We ran PBEsol ΔSCF on r2SCAN+rVV10 geometries on an F atom (bonded to S, and to Al of the surface) of intact adsorbed SF4 on clean α-Al2O3(0001) surface (coverage 0.73 per nm²) (remark: its lab check passed, but had no case like this; partly dissociated, with a bond stretched by over 18%; at best metastable, as a reacted form is lower; less sure, as electrons probably drifted into a level that the hole pulls down) and found that its binding energy Eb of the fluorine 1s level with respect to the vacuum level of the surface without adsorbates (calibrated to one measured line) is 692.57 eV. When an F atom (in ClF2; bonded to Cl; F-Cl 1.71 Å) of reacted ClF3 (split into ClF2 (on O) and F (on Hf)) on fluorinated (001)-oriented m-HfO2 slab with 7.6 bridge-bonded F atoms per nm² (coverage 0.95 per nm²) is calculated with PBEsol ΔSCF on r2SCAN+rVV10 geometries (remark: its lab check passed, but had no case like this; one of several forms of this termination; the surface is metastable, as it has a lower form; other products may be lower), the binding energy Eb of the fluorine 1s level with respect to the vacuum level of the surface without adsorbates (calibrated to one measured line) is 690.43 eV. We ran HSE06 ΔSCF on r2SCAN+rVV10 geometries on an F atom (bonded to W, and to Ga of the surface; F-W 2.17 Å, F-surface Ga 1.92 Å) of intact adsorbed WF6 on clean GaN(10-10) surface (coverage 1.01 per nm²) (remark: its lab check passed, but had no case like this; partly dissociated, with a bond stretched by over 18%) and found that its binding energy Eb of the fluorine 1s level with respect to the vacuum level of the surface without adsorbates (calibrated to one measured line) is 689.98 eV. We ran r2SCAN ΔSCF on r2SCAN+rVV10 geometries on an F atom (in F5W; bonded to W; accepting an H bond from O; one of 4 alike) of the adsorbed product of the step O-H* + WF6 → O-WF5* + HF on hydroxylated β-Ga2O3(010), with 5.8 terminal OH and 5.8 bridging OH per nm² (coverage 0.73 per nm²) (remark: its lab check passed, but had no case like this; the product may have lower forms) and found that its binding energy Eb of the fluorine 1s level with respect to the vacuum level of the surface without adsorbates (calibrated to one measured line) is 691.03 eV.